Computed values

At the PET-OMAD-S (machine-learned potential) level, As2Sb2Se3Te3 in P2/m (remark: doubtful: it includes the strain energy of another functional's geometry) shows a formation energy per atom of -0.1 eV per atom.
According to evGW@r2SCAN, GaAlPAs in Pmm2 (-3% equibiaxial strain in (001)) has a calculated minimum direct energy gap of 2.379 eV.
According to r2SCAN, Ge$_5$Se$_7$ in C2/m (uniaxial ε_[100] = +3%, ε$_⊥$ = 0) has a mean distance to the closest neighbouring atom of 2.559 angstrom, a smallest first-neighbour distance of germanium of 2.520 angstrom and a d$_{max}$ from Ge to its first coordination shell of 3.391 angstrom.
At the MACE-MPA-0 (machine-learned potential) level, IrRu$_5$ in Cmmm (under an applied pressure of 3 GPa) shows an atomic volume of 14 Å^3/atom.
At the HSE06 level, CaTiPb$_2$O$_6$ in F$\bar{4}$3m shows a density of 7.538 g/cc, a mean distance to the closest neighbouring atom of 2.136 angstrom, a unit-cell parameter a of 8.078 angstrom and a mean Ca-site bond distance (CN = 12) of 2.857 angstrom.
According to r2SCAN+SOC, Pd$_3$Cu$_3$Ga$_2$ in Pmmm has a D(E) averaged from about 0.2 eV below to about 0.2 eV above E$_F$ of 0.267 states/eV per atom.
According to WC, AuAgPd$_2$In in R3m has a D(E) averaged from about 0.2 eV below to about 0.2 eV above E$_F$ of 0.435 states/eV per atom.
According to HSE06+D3, CdI2-type SiS$_2$ in P$\bar{3}$m1 (under +6.75% shear between [0001] and [1$\bar{1}$00]) has a calculated electronic band gap of 2.2 eV.